First-principles data

| Compound | Space group | System | Theory | Remark | Result |
|---|---|---|---|---|---|
| reaction SeCl(SH)(g) + e⁻ → Se(SH)⁻(g) + Cl(g) | - | - | r²SCAN-D4//ωB97X-D3(BJ) | not checked against measurements | Eth (thermochemical, 0 K) 0.57 eV |
| isolated neutral Na–Ge diatomic system | - | lowest state found, E(AB) − E(A) − E(B) | scalar-relativistic Hartree-Fock | not checked against measurements | interaction energy at a separation of 1 Å 57.66 eV; interaction energy at a separation of 1.1 Å 37.45 eV; interaction energy at a separation of 1.2 Å 25.33 eV; interaction energy at a separation of 1.3 Å 17.74 eV; interaction energy at a separation of 1.4 Å 12.75 eV; interaction energy at a separation of 1.5 Å 9.267 eV |
| Ru(C2H5)(CO)2 on Ru(10-11) | - | - | rev-vdW-DF2 | some starts fell apart, so it may be short-lived | d_Ru–O of the adsorbed species 2.29 Å; largest C-O bond length inside the adsorbate 1.25 Å |
| Si-doped GaN (P63mc, 1.39% of Ga sites substituted, 6.1×10²⁰ cm⁻³) | - | ordered neutral dopants, r2SCAN lattice parameters of the pristine host, site symmetry 3m | r2SCAN | not checked against measurements | mean NN distance dNN of Si 1.779 Å; smallest first-neighbour distance around silicon 1.778 Å; largest distance from Si to a nearest neighbor 1.783 Å; displacement Δr of Si relative to the host lattice site 0.00 Å; average nearest-neighbor distance of the replaced atom in the undoped crystal 1.948 Å |
| freestanding (100)-oriented nonpolar Pbcn ZrO2 thin film with a thickness of 6 cation layers | - | 5.0 × 5.6 × 5.2 Å cell setting, +1.5% equibiaxial strain, adsorbate-free | one-shot HSE06 on r²SCAN+rVV10 orbitals and geometries | not checked against measurements | ΔE_bulk of the parent crystal at the same strain vs. the strain-free m-phase (P21/c) 100.9 meV per cation |
| interstitial H near the interface of Si3N4 on the polar faces of Al0.25Ga0.75N | - | 5.8 Å into the Al0.25Ga0.75N from interface 2, the N face, (000-1), of Al0.25Ga0.75N against Si3N4, bonded to 1 N at charge +1, bonded to 3 Al at charge -1, Fermi level at the VBM of Al0.25Ga0.75N, against H2 molecules | HSE06 | one site in one model; its depth differs with its charge; not checked against measurements | ΔHf (q = -1) 4.75 eV |
| clean TiN(100) slab | - | surface Ti atom (bonded to 5 N, and to F of the adsorbate; 0.1 Å above the adsorbate-free surface's top heavy atom) beside reacted hexafluorobutadiene (split into C4F5 (on Ti) and F (on Ti)), surface coverage 0.86 nm⁻² | PBEsol ΔSCF on r²SCAN+rVV10 geometries | its lab check passed, but had no case like this; other products may be lower | Ti 2p3/2 core-level shift with respect to the substrate line 0.80 eV |
| third intermediate in the aqueous cleavage of the Si-N bond of Si(NH2)2-NH in the ring Si(NH2)2NH(SiH2NH)2 (a cluster model of silicon nitride) by water (helped by H3PO4) | - | 3 further explicit waters, etchant at 1 mol/L, associative path; at this point: adduct | B3LYP-D4/C-PCM | - | Si–N_LG distance (LG: leaving group) 1.934 Å; Si-O bond length (entering group) 1.634 Å; angle of the new bond relative to the bond to the leaving group 94 ° |
| gaseous Ge(NMe2)4 | - | name: tetrakis(dimethylamino)germane | binary-encounter-Bethe (BEB) theory on Hartree-Fock orbitals with an ωB97M-V threshold | not checked against measurements | total cross section for ionization by electron impact at 8 eV 0.128 Å²; total cross section for ionization by electron impact at 10 eV 0.973 Å²; total cross section for ionization by electron impact at 12 eV 2.12 Å²; total cross section for ionization by electron impact at 15 eV 4.63 Å²; total cross section for ionization by electron impact at 20 eV 11.6 Å²; total cross section for ionization by electron impact at 30 eV 22.5 Å² |
| H-saturated Si(001)-(2×1) surface | - | reaction SiH3CH3(g) + H* → SiH2CH3* + H2(g) (exchange with a surface group; the two bonds swap partners) at a surface Ge atom next to Si, A_cell = 2.36 nm² | HSE06-D3(BJ)//r²SCAN+rVV10 with a CCSD(T) cluster correction | not checked against measurements | transition-state energy above the adsorbed reactants 2.40 eV; transition-state energy relative to the separated reactants 2.08 eV; overall energy barrier including desorption (largest rise from any state to a subsequent one) 2.40 eV |
| low quartz (SiO2) | - | Al-for-Si substitution paired with Cu in an interstitial position, charge +1, spin 1/2, about C1 symmetry, nucleus: O with 1 Si at 1.64 Å, 1 Al at 1.81 Å and 1 Cu at 1.99 Å, 1.99 Å from the atom with the most spin | r²SCAN on HSE06 geometries | - | quadrupolar coupling constant χ of oxygen-17 4.70 MHz; ∫(ρ↑ − ρ↓) dV over the atom's Voronoi cell 0.098 electrons |
| reaction [Co(H2O)6]³⁺ + C6H5N3 ⇌ [Co(C6H5N3)(H2O)5]³⁺ + H2O in aqueous solution | - | ligand, in any protonation state: benzotriazole | PBE0-D3(BJ)/SMD//B3LYP-D4 with no outer waters | the same calculation in ωB97M-V/SMD missed its lab check; the method's mean absolute error on like measurements is 8.8 log units | lg K for complex formation at 25 °C 6.5 |
| organosilicate glass (SiCOH) with one methyl group to three Si (modelled as Si30C10O55H30) | - | reaction Si-CH3 + H2 → Si-H + CH4 of one molecule with one Si-CH3 bond, at one 1.83 Å bond picked for a low product, with the attacked Si bonded to 3 O and 1 C, and the leaving C to 3 H and 1 Si at angles of 110°, 111° and 112° to the bond, with the molecule beside it, before it reacts | r²SCAN+rVV10 | the glass is a bond-switching model | Bader charge on the attacked Si atom 3.15 e; net atomic charge of the leaving C from Bader analysis -0.80 e; Bader charge of the molecule-derived attacking H 0.01 e; Bader effective charge of the H atom that undergoes transfer -0.01 e |
| clean CoSi2(111) surface with Si–Co–Si trilayer termination | - | C atom (bonded to O and W; one of 4 alike) of intact adsorbed W(CO)6, surface coverage 0.91 nm⁻² | PBEsol ΔSCF on r²SCAN+rVV10 geometries | its lab check passed, but had no case like this; partly dissociated, with a bond stretched by over 18%; at best metastable, as a reacted form is lower | binding energy Eb of the carbon 1s level with respect to the Fermi energy after calibration to one experimental line 285.87 eV |
| gas-phase ion-pair formation e⁻ + NEtMe2 → NMe2⁻ + C2H5⁺ + e⁻ | - | parent molecule: ethyldimethylamine | r²SCAN-D4//ωB97X-D3(BJ) | not checked against measurements | Eth (thermochemical, 0 K) 10.73 eV |
| amorphous Ga2O3 | - | Ga atom (bonded to 5 O; 3.62 Å from the defect) at interstitial H (charge -1; as H on metal; nearest metals Ga at 1.6 Å, Ga at 2.8 Å, Ga at 2.9 Å, Ga at 3.0 Å and Ga at 3.2 Å) | LAK on r²SCAN geometries | such values missed their lab check; a learned potential made the glass; usually not the lowest form at this charge | nuclear quadrupole coupling constant C_Q of ⁷¹Ga -9.8 MHz |
| amorphous ternary oxide containing indium and gallium in a mole ratio of 2 to 1 | - | O atom (bonded to 3 In and 1 Ga; 3.63 Å from the defect) at an O vacancy holding two H (charge 0; as two H on metals; the missing O was bonded to 4 In; nearest metals In at 2.1 Å, In at 2.2 Å, In at 2.6 Å, In at 2.6 Å and In at 3.5 Å) | LAK on r²SCAN geometries | such values missed their lab check; a learned potential made the glass | ¹⁷O quadrupolar coupling constant C_Q 2.39 MHz |
| bare α-Al2O3(0001) | - | ordered monolayer of the phosphonic acid C10H6F17O3P (R-PO(OH)2 → RPO3H* + H*, R = 1H,1H,2H,2H-perfluorodecyl, H* on a surface anion), 2.04 molecules per nm², 2 per cell | rev-vdW-DF2 | not checked against measurements; protons moved, so the layer isn't quite the equation's product; includes a rearrangement of the surface | grafting energy per molecule from the vapour onto the ungrafted surface (favourable when negative) -4.73 eV; grafting energy per unit area from the vapour onto the ungrafted surface (negative = favourable) -9.7 eV/nm² |
| a parallel bilayer of H-MoTe2 in AbA BcB stacking | - | sites lettered from the bottom, anions in capitals, doped by two symmetric gates, carriers at 300 K, atoms held fixed | r²SCAN+rVV10 | not checked against measurements | fraction of carriers in layer 1 from the bottom at a hole density of 3×10¹³ cm⁻² 0.42; fraction of carriers in layer 2 from the bottom at a hole density of 3×10¹³ cm⁻² 0.58; fraction of carriers in layer 1 from the bottom at a hole density of 1×10¹³ cm⁻² 0.34; fraction of carriers in layer 2 from the bottom at a hole density of 1×10¹³ cm⁻² 0.66; fraction of carriers in layer 1 from the bottom at a hole density of 0.3×10¹³ cm⁻² 0.27; fraction of carriers in layer 2 from the bottom at a hole density of 0.3×10¹³ cm⁻² 0.73 |
| InGaZnO4 | P2/m | Sn-for-In substitution paired with an In-site vacancy, no cation disorder, lowest-energy defect geometry at each charge | HSEsol | not checked against measurements | relaxation volume ΔV_rel of the -2 charge state, Fermi energy at the valence band edge -1.4 Å³; relaxation volume ΔV_rel of the -2 charge state, Fermi energy at the conduction band edge -8.7 Å³; formation energy shift per percent of tensile biaxial (001) strain, q = -2, at EF = EV 21 meV/%; dE^f/dε under [100] uniaxial tension, charge state -2, EF = EV 12 meV/% |
| amorphous In2O3 | - | In atom (bonded to 7 O; 2.79 Å from the defect) at interstitial H (charge +1; as a hydroxyl; nearest metals In at 2.5 Å, In at 2.5 Å, In at 2.7 Å, In at 2.8 Å and In at 2.9 Å) | HSE06 on r²SCAN geometries | such values missed their lab check, which had only other elements; a learned potential made the glass | ¹¹⁵In C_Q -151 MHz |
| antipolar o-ZrO2 (Pbca) with 12.5% Gd cation substitution compensated by 3.12% vacancies on the O sublattice | - | zero external stress, random alloy modelled by one Zr28Gd4O62 SQS | r²SCAN+rVV10 | not checked against measurements; a more distorted form of the stress-free polar phase is lower | relative energy (polar Pca2_1 phase = 0) -16.3 meV per formula unit |
| HF adsorbed on Ir(211) already carrying 12.8 F adatoms per square nanometre | - | slab cell with a surface area of 1.09 nm² | optB88-vdW//rev-vdW-DF2 | the same calculation in rev-vdW-DF2 missed its lab check on clean surfaces; the layer rearranges into a higher form than its reference, and a lower one may exist; an adsorbed state may be short-lived; it binds differently on the clean surface | shift in adsorption energy vs. the clean surface (positive if weaker) -0.04 eV |
| gas-phase dissociative ionization e⁻ + NC4H8 → C4H7N⁺ (SMILES C1=NCCC1) + H + 2 e⁻ | - | parent molecule: the neutral radical of the pyrrolidino ligand | CCSD(T)//ωB97X-D3(BJ) | not checked against measurements | Eth (thermochemical, 0 K) 10.43 eV |
| Mo at the Σ9 (221)[1-10] symmetric tilt grain boundary in fcc Cu | - | substituting for Cu, 2.61 solute atoms per nm² | PBEsol + Landauer transport | the same calculation in r2SCAN missed its lab check on pure metals' clean boundaries; what a magnetic solute adds depends strongly on the functional; the functionals differ on the solute's moment; may not be converged; its magnetic state is unsure | specific resistance of the spin-up channel 2.01 fΩ m²; specific resistance, ↓ spin channel only 2.01 fΩ m² |
| gas-phase ion-pair formation e⁻ + HfCpMe3 → HfCpMe2⁺ + CH3⁻ + e⁻ | - | - | r²SCAN-D4//ωB97X-D3(BJ) | not checked against measurements | Eth (thermochemical, 0 K) 9.26 eV |
| the gas-phase oxidative addition Mo(CH2CHCH2)Cp(CO) + HI → MoH(CH2CHCH2)CpI(CO) | - | - | ωB97X-D3(BJ) | - | atomic charge of Mo in the first reactant from Hirshfeld population analysis 0.43 e; length of the reacting I–H bond in the second reactant 1.61 Å; Mayer bond index for the I-H bond that reacts in the second reactant 0.99; Hirshfeld charge of the iodine atom in the second reactant -0.06 e |
| AlN (wurtzite, P6_3mc) | - | (0001)-oriented film at -2% biaxial strain, lowest unconstrained polarization-switching path found for 48 formula units | HSE06 on r²SCAN+rVV10 geometries | - | calculated band gap (at the transition state) 5.43 eV |
| CHF3 adsorbed on Si(100)-(2×1) with one OH and one H per dimer, all OH on the same side of the row | - | molecular adsorption, coverage 0.85 nm⁻² | r²SCAN+rVV10 | not checked against measurements | binding energy to the surface (negative if bound) -0.33 eV |
| *CH2CNH → *CH2CN + *H on the Ni/Si-terminated NiSi(111) facet | - | - | RPBE//rev-vdW-DF2 | the surface itself rearranges | reaction barrier measured from the adsorbed reactant 1.61 eV; transition-state level on the energy profile, with the gas-phase reactant as zero -0.14 eV |
| lone vanadium atom on a free-standing one-layer 1H-WS2 membrane with a top-side S vacancy dimer | - | adsorption from the upper side, 79 sheet atoms per supercell | HSE06+rVV10 on r²SCAN+rVV10 geometries | - | HOMO energy referenced to vacuum at the atom-bearing face -5.62 eV; LUMO energy referenced to vacuum at the atom-bearing face -4.15 eV |
| amorphous MoO3, OH coverage 4.1 nm⁻² (native MoOx model) | - | reaction MoCl5 → MoCl4* + Cl*, in-plane cell area 1.46 nm² | r²SCAN+rVV10 | this method missed its lab check on barriers; from a constrained structure, not a true saddle; one patch of a glass that a learned potential made | ΔE‡ (from the adsorbed state) 0.36 eV; transition-state energy relative to the separated reactants -0.78 eV |